LiBiTeO6 (Imma) by HSE06@PBE => computed minimum vertical band gap 1.710 eV
MnFeCoNi (Pmmm, no. 47) by SevenNet-l3i5 (machine-learned potential) (remark: doubtful: it relaxed to a cell whose proportions differ from the given one's by over 8%; without LO-TO splitting) => maximum zone-center phonon frequency (no LO-TO splitting) 271 1/cm
CsCl-type MgPd (Pm-3m), +3% uniaxial strain along [001], other dimensions held by r²SCAN => electronic density of states near the Fermi level (within about 0.2 eV) 0.402 states/eV per atom, uniaxial stress σ (positive in tension) 2.140 GPa
TaCu (P4/mmm, no. 123) by r²SCAN => B_0 189 GPa
ordered Zr0.5Hf0.5Se2 (P-4m2, no. 115) by PW91 => computed band gap E_g 0.26 eV
MgMnOSe (Pm, no. 6), under biaxial strain of +1% in the (010) plane by PBE => computed band gap E_g 0.00 eV
Gd2ScAlO6 (P4/mmm, no. 123) by MACE-MPA-0 (machine-learned potential) => lowest zone-center optical phonon frequency (negative if imaginary) -198.2 1/cm
ordered In0.5Ga0.5P0.5Sb0.5 (R3m, no. 160) by PET-OMat-S (machine-learned potential) => Voigt–Reuss–Hill shear modulus 29.23 GPa, E_Hill 73.42 GPa, elastic stiffness coefficient c11 95.97 GPa, elastic stiffness coefficient c12 32.30 GPa, elastic stiffness coefficient c13 22.42 GPa, elastic stiffness coefficient c33 105.1 GPa
FeNiAl5 (Amm2) by PBE => a 7.675 angstrom, b lattice parameter 7.681 angstrom, c-axis length 13.33 angstrom
In2Cu (P-3m1, no. 164) by PBE => electronic density of states near the Fermi level (within about 0.2 eV) 0.354 states/eV per atom, ⟨v_F⟩ 10.96 10⁵ m/s, polarization-averaged intraband plasma energy 8.120 eV, Drude plasma frequency for light polarized in the basal plane 8.658 eV, intraband plasma frequency ω_p (E ∥ c) 6.918 eV, direction-averaged resistivity scaling figure of merit (ρ_0λ) 9.428 10⁻¹⁶ Ω m²
KNaLi2Se2 (P4mm) by PET-OMat-S (machine-learned potential) => elastic stiffness coefficient c44 13.08 GPa, Poisson's ratio (Voigt–Reuss–Hill average) 0.257, longitudinal sound velocity v_l (polycrystalline) 3.783 km/s, v_t (polycrystal) 2.165 km/s, θ_D from elastic constants 251.9 K
WMo2N3 (C2/m, no. 12), +2.4% strain along the [001] axis, no transverse cell relaxation by PBEsol => computed band gap E_g 0.00 eV
Si2GeO6 (C222, no. 21), under biaxial strain of +0.8% in the (001) plane by BLYP (remark: doubtful) => hole conductivity effective mass (directional harmonic mean) 2.774 mₑ
smithsonite (ZnCO3) (R-3c, no. 167), -3.6% axial strain in the [0001] direction by PET-MAD-S 1.6 (machine-learned potential) => lowest zone-center optical phonon frequency (negative if imaginary) 143.0 1/cm
MgAg2GeTe4 (I-4, no. 82) by PBEsol => formation energy from the elements -0.22 eV per atom
half-Heusler TiPtGe (F-43m), +1.6% biaxial strain in the (001) plane, other dimensions held by PBEsol => static dielectric constant ε_0 25.0
HfV2MoN4 (P2/m, no. 10) by PBE => electronic density of states near the Fermi level (within about 0.2 eV) 0.423 states/eV per atom
ordered Si0.5Ge2.5N4 (R-3m, no. 166), [11-20]–[1-100] shear strain: +4.5% by HSE06@PBE => computed band gap E_g 2.97 eV
PbZnSe2 (P-6m2) by PBE+D3(BJ) => average volume per atom 30.8 Å^3/atom
VAlO3 (R-3, no. 148) by revPBE => spin polarization around the Fermi energy 100 %, maximum spin magnetic moment on a single atom 1.761 Bohr magnetons
MnB2 (P6/mmm, no. 191) by PBE => electronic density of states near the Fermi level (within about 0.4 eV) 0.255 states/eV per atom, maximum spin magnetic moment on a single atom 2.241 Bohr magnetons; vs experimental value: ordered moment 2.6 μB (for Mn, 77 K)
FeRhAsBi (P3m1, no. 156) by SCAN (remark: not the ground state) => electronic density of states near the Fermi level (within about 0.2 eV) 0.695 states/eV per atom, ⟨v_F⟩ 5.084 10⁵ m/s, spin polarization around the Fermi energy -19.83 %, maximum spin magnetic moment on a single atom 2.694 Bohr magnetons
ordered In0.5Ga0.5As0.5Sb0.5 (P3m1, no. 156), under biaxial strain of +1% in the (0001) plane by PET-MAD-S 1.6 (machine-learned potential) => average volume per atom 29.2 Å^3/atom
D022 TiAl3 by PBEsol+SOC => formation energy from the elements -0.41 eV per atom; vs experimental value: formation enthalpy -34 kcal/mol
CoSiH3 (Cmcm, no. 63), P = 4 GPa by optB88-vdW => computed band gap E_g 0.00 eV
BiVSe4 (Cm) by LDA => electronic density of states near the Fermi level (within about 0.2 eV) 0.571 states/eV per atom, maximum spin magnetic moment on a single atom 0.000 Bohr magnetons
BiVS4 (P-6m2, no. 187), +2.4% strain along the [1-100] axis, no transverse cell relaxation by LDA => electronic density of states near the Fermi level (within about 0.2 eV) 0.788 states/eV per atom, spin polarization around the Fermi energy -27.47 %, maximum spin magnetic moment on a single atom 0.743 Bohr magnetons
V5O12 (C2, no. 5), at the lattice parameters of Nb5O12 by PBE => electronic density of states near the Fermi level (within about 0.4 eV) 0.222 states/eV per atom, spin polarization around the Fermi energy 75.92 %, maximum spin magnetic moment on a single atom 0.526 Bohr magnetons
Li2MgZrO4 (I-4m2, no. 119), +0.8% axial strain in the [001] direction by PBEsol => average volume per atom 9.9 Å^3/atom
K2PdF6 (Fm-3m, no. 225) by r²SCAN => computed minimum vertical band gap 2.629 eV
Hf5InN6 (C2/m, no. 12) by r²SCAN => formation energy from the elements -1.54 eV per atom
ordered In0.5Al0.5N (I-42d, no. 122) by MACE-MPA-0 (machine-learned potential) => formation energy from the elements -0.69 eV per atom